DFT results

triclinic silver(I) disulfate [P-1] | r2SCAN+SOC | spin-orbit-induced spin splitting in the valence band 0.00 meV | spin-splitting coefficient αVB 0.00 eV Å | conduction-band spin splitting Δc 0.00 meV | spin-splitting coefficient αCB 0.00 eV Å
monoclinic FeReBr7 [Pc] | r2SCAN+U+rVV10 | V/N 29.9 Å3/atom
orthorhombic Sc6BiP4 [Cmcm] | r2SCAN meta-GGA | enthalpy of formation -1.44 eV per atom
triclinic dichloroquinacridone [P-1] | r2SCAN+SOC | r2SCAN+SOC band gap 1.49 eV
K3NaTl2Br6 [C2/m] | r2SCAN+rVV10 | effective electron mass at 2° to the a direction 0.45 mₑ | b-axis electron effective mass 0.46 mₑ | electron effective mass at 2° from the normal to the ab plane 1.3 mₑ
triclinic ordered Na0.5Li0.5TiO2 [P1] | HSE06 hybrid DFT | calculated smallest direct gap 1.77 eV
rhombohedral Mg2Co3Sb [R-3m] | r2SCAN meta-GGA | magnetization M 0.00 μ_B/atom
monoclinic Cs3Ce2AcSe6 [C2/m] | r2SCAN+rVV10 | occupation n_5p per Cs atom 6.0 | mean energy of the filled cesium 5p states measured from the valence band edge -9.31 eV | occupation n_5d per Ce atom 1.7 | occupation n_4f per Ce atom 1.2 | mean energy of the filled cerium 4f states measured from the valence band edge -0.22 eV | occupation n_6d per Ac atom 1.8
orthorhombic Y5Ag2Ga2 [Cmce] | r2SCAN meta-GGA | plasma frequency ωp 2.11 eV | Fermi velocity vF (rms) 2.44 ×10⁵ m/s | ρ·λ 30.6 ×10⁻¹⁶ Ω m² | minimum plasma frequency 1.63 eV | maximum Drude plasma frequency 2.40 eV | product of bulk resistivity and mean free path (ρ0λ) along the optimal axis 24.2 ×10⁻¹⁶ Ω m²
YGa2Bi [P4/mmm] | r2SCAN meta-GGA | unscreened plasma energy of the conduction electrons 5.74 eV | smallest principal Drude plasma energy ħω_p 5.63 eV | ħω of the lowest plasmon 14.18 eV | plasmonic quality factor −ε1/ε2 at 633 nm 0.67 | solar absorptance at zero transmittance 25 % | fraction of daylight transmitted by a 10-nm-thick film 16 %
monoclinic LiCuRhF6 [C2/c] | r2SCAN meta-GGA | distance to the convex hull 12 meV per atom | cohesive energy 3.92 eV per atom | ρ 4.91 g/cm3
tetragonal La2Ir4Ge3Sb [P-4m2] | r2SCAN meta-GGA | electronic DOS at the Fermi energy 0.35 per eV per atom